DFT results

Calculations on BaCaZn2Ga2 (space group P-3m1) with HSE06 (remark: without LO-TO splitting) yield an ω_max(Γ) of 213 cm-1. Calculations on SnPb3STeSe2 (space group Pmm2) (+2% uniaxial strain along [100], other dimensions held) with GGA-PBEsol (remark: without LO-TO splitting) yield an ω_max(Γ) of 174 cm-1. Calculations on TiRuCoGa (space group F-43m) (pressure: 8 GPa) with BEEF-vdW (remark: without LO-TO splitting) yield an ω_max(Γ) of 268 cm-1. With r²SCAN, we obtain for Rb4Ta3NbO12 (space group Im-3m) (on the lattice of K4Ta3NbO12) (remark: without LO-TO splitting) an ω_max(Γ) of 884 cm-1.